Simulation summary

silica [No. 122] was studied in DFT (r2SCAN), where its E_form equals -2.93 eV atom⁻¹. Experiment gives SiO2 (phase not stated) a formation enthalpy of -910.9 kJ/mol (298 K).
Al2 Hf1 Zn1 [No. 123] was studied in DFT (r2SCAN), where its E_form equals -0.43 eV atom⁻¹.
BaMn2VO4(AsO4) [Ibca] was studied in r2SCAN+U, where its E_form equals -2.35 eV atom⁻¹.
Na2 Pb2 Te3 [No. 166] was studied in r2SCAN+rVV10, where its E_form equals -0.71 eV atom⁻¹.
Lu1 Sc1 Te2 [No. 164] was studied in DFT (r2SCAN), where its E_form equals -1.32 eV atom⁻¹.
Ga12 Pt1 Y4 [No. 229] was studied in DFT (r2SCAN), where its E_form equals -0.67 eV atom⁻¹.
Within r2SCAN+rVV10, Be2 Si1 Te4 [No. 82] is found to have an E_form of -0.26 eV atom⁻¹.
Within r2SCAN+U, Cs1 Cu1 O1 [No. 64] is found to have an E_form of -1.10 eV atom⁻¹.
Within DFT (r2SCAN), Cu3 Zn1 [No. 139] is found to have an E_form of -0.07 eV atom⁻¹. When Cu3 Zn1 (phase not stated) is measured, the formation enthalpy is -30.1 kJ/mol, or -0.0781 eV/atom (298 K).
Within DFT (r2SCAN), Tl2TiSi3O9 [P63/m] is found to have an E_form of -2.68 eV atom⁻¹.
In1 Na1 Te2 [No. 166] was studied in hybrid DFT (HSE06), where its E_form equals -0.65 eV atom⁻¹.
SiHBr [P21/m] was studied in rev-vdW-DF2, where its E_form equals -0.27 eV atom⁻¹.